First-principles data

r²SCAN+rVV10 run on hexagonal MoTe2 finished: density ρ = 7.57 g/cm^3, formation energy with respect to competing phases = -79 meV/atom, cohesive energy = 3.98 eV per atom; vs experimental value: density = 7.7 g/cm³, cohesive energy = 4.05 eV per atom (heats of formation)
DFT-r2SCAN run on Sr16Sc15InO40 (space group No. 8) finished: density ρ = 4.50 g/cm^3, formation energy with respect to competing phases = 76 meV/atom, cohesive energy = 6.19 eV per atom
DFT-r2SCAN run on 6H-SrIrO3 (space group C2/c) finished: density ρ = 8.57 g/cm^3, formation energy with respect to competing phases = 37 meV/atom, cohesive energy = 5.30 eV per atom
DFT-r2SCAN run on La3HgN (space group No. 221) finished: density ρ = 7.89 g/cm^3, formation energy with respect to competing phases = 31 meV/atom, cohesive energy = 4.32 eV per atom, total density of states (TDOS) at E_F = 0.76 per eV per atom
r²SCAN+U+rVV10 run on serpentine Ni3Ge2O5(OH)4 (space group No. 157) finished: density ρ = 4.25 g/cm^3, formation energy with respect to competing phases = 11 meV/atom
DFT-r2SCAN run on Sc5HfO2N4 (space group C2/m) finished: density ρ = 6.04 g/cm^3, cohesive energy = 6.84 eV per atom, total density of states (TDOS) at E_F = 0.215 per eV per atom
r²SCAN+U run on Na2Mn3O7 (space group No. 2) finished: density ρ = 3.91 g/cm^3, formation energy with respect to competing phases = -57 meV/atom
DFT-r2SCAN run on LaGaTeO6 (space group P312) finished: density ρ = 5.96 g/cm^3, cohesive energy = 5.14 eV per atom
r²SCAN+rVV10 run on Ca2CuGe2 (space group No. 12) finished: density ρ = 4.58 g/cm^3, formation energy with respect to competing phases = 6 meV/atom, cohesive energy = 3.96 eV per atom, total density of states (TDOS) at E_F = 0.31 per eV per atom
r²SCAN+rVV10 run on Lu2FeC4 (space group No. 72) finished: density ρ = 9.04 g/cm^3, formation energy with respect to competing phases = -2 meV/atom, cohesive energy = 6.80 eV per atom, total density of states (TDOS) at E_F = 0.02 per eV per atom
r²SCAN+rVV10 run on Ag2HgSnTeSe3 (space group No. 8) finished: density ρ = 6.47 g/cm^3, formation energy with respect to competing phases = 33 meV/atom, cohesive energy = 2.87 eV per atom
r²SCAN+rVV10 run on NaTaWO6 (space group No. 74) finished: density ρ = 5.84 g/cm^3, formation energy with respect to competing phases = 58 meV/atom, cohesive energy = 6.47 eV per atom
DFT-PBEsol run on Hf2Zr2N3 (space group No. 12) finished: density ρ = 10.40 g/cm^3, formation energy with respect to competing phases = 5 meV/atom, total density of states (TDOS) at E_F = 0.35 per eV per atom
DFT-r2SCAN run on Ba2O(SeO4) (space group No. 14) finished: density ρ = 4.79 g/cm^3, formation energy with respect to competing phases = 1 meV/atom, cohesive energy = 4.70 eV per atom
r²SCAN+rVV10 run on Ba3Nb2O7 (space group No. 139) finished: density ρ = 6.56 g/cm^3, formation energy with respect to competing phases = -4 meV/atom, cohesive energy = 6.49 eV per atom, total density of states (TDOS) at E_F = 0.22 per eV per atom
DFT-r2SCAN run on Ba5Pt3 (space group No. 12) finished: density ρ = 7.49 g/cm^3, formation energy with respect to competing phases = 59 meV/atom, cohesive energy = 4.10 eV per atom, total density of states (TDOS) at E_F = 0.59 per eV per atom
DFT-r2SCAN run on Sc2PdAl (space group Fm-3m) finished: density ρ = 4.92 g/cm^3, formation energy with respect to competing phases = 68 meV/atom, cohesive energy = 4.58 eV per atom, total density of states (TDOS) at E_F = 0.57 per eV per atom
r²SCAN+rVV10 run on Sb8Te9 (space group No. 166) finished: density ρ = 6.37 g/cm^3, formation energy with respect to competing phases = -2 meV/atom, cohesive energy = 2.76 eV per atom, total density of states (TDOS) at E_F = 0.01 per eV per atom
r²SCAN+rVV10 run on Cs2Ag12Te7 (space group P-3) finished: density ρ = 7.43 g/cm^3, formation energy with respect to competing phases = 21 meV/atom, cohesive energy = 3.01 eV per atom
r²SCAN+U+rVV10 run on MgO (space group No. 225) finished: density ρ = 3.62 g/cm^3; vs experimental value: density = 3.58 g/cm³ (Irtran 5)
DFT-r2SCAN run on Pt2Au13 (space group No. 2) finished: density ρ = 18.99 g/cm^3, formation energy with respect to competing phases = 11 meV/atom, cohesive energy = 3.68 eV per atom, total density of states (TDOS) at E_F = 0.27 per eV per atom
DFT-r2SCAN run on SrPd4Sb2 (space group No. 136) finished: density ρ = 8.91 g/cm^3, formation energy with respect to competing phases = 31 meV/atom, cohesive energy = 4.00 eV per atom, total density of states (TDOS) at E_F = 0.46 per eV per atom
DFT-r2SCAN run on ScTiSn (space group No. 139) finished: density ρ = 5.37 g/cm^3, formation energy with respect to competing phases = 16 meV/atom, cohesive energy = 4.54 eV per atom, total density of states (TDOS) at E_F = 0.59 per eV per atom
r²SCAN+rVV10 run on CuAu-I GaAlAs2 finished: density ρ = 4.53 g/cm^3, formation energy with respect to competing phases = 4 meV/atom, cohesive energy = 3.74 eV per atom
DFT-r2SCAN run on LiCuIn4 (space group No. 140) finished: density ρ = 7.01 g/cm^3, formation energy with respect to competing phases = 52 meV/atom, cohesive energy = 2.63 eV per atom, total density of states (TDOS) at E_F = 0.39 per eV per atom
DFT-r2SCAN run on FeCo8Ni23 (space group No. 123) finished: density ρ = 9.11 g/cm^3, formation energy with respect to competing phases = 35 meV/atom, cohesive energy = 4.67 eV per atom, total density of states (TDOS) at E_F = 1.13 per eV per atom
DFT-r2SCAN run on GdNiGa2 (space group No. 63) finished: density ρ = 8.44 g/cm^3, formation energy with respect to competing phases = 21 meV/atom, cohesive energy = 4.24 eV per atom, total density of states (TDOS) at E_F = 0.36 per eV per atom
DFT-r2SCAN run on Th2Ir6B (space group Fm-3m) finished: density ρ = 18.24 g/cm^3, formation energy with respect to competing phases = -22 meV/atom, cohesive energy = 7.54 eV per atom, total density of states (TDOS) at E_F = 0.59 per eV per atom
DFT-r2SCAN run on Li3Mg4Al2 (space group P-3m1) finished: density ρ = 1.67 g/cm^3, formation energy with respect to competing phases = 17 meV/atom, cohesive energy = 2.18 eV per atom, total density of states (TDOS) at E_F = 0.20 per eV per atom
DFT-r2SCAN run on Ti16ReC8As7 (space group No. 187) finished: density ρ = 6.17 g/cm^3, formation energy with respect to competing phases = 110 meV/atom, cohesive energy = 6.00 eV per atom, total density of states (TDOS) at E_F = 0.52 per eV per atom
DFT-r2SCAN run on Y6Se3S2 (space group No. 166) finished: density ρ = 5.22 g/cm^3, formation energy with respect to competing phases = 14 meV/atom, cohesive energy = 5.39 eV per atom, total density of states (TDOS) at E_F = 0.45 per eV per atom
DFT-r2SCAN run on Li2Sn (space group No. 63) finished: density ρ = 3.94 g/cm^3, formation energy with respect to competing phases = 6 meV/atom, cohesive energy = 2.55 eV per atom, total density of states (TDOS) at E_F = 0.16 per eV per atom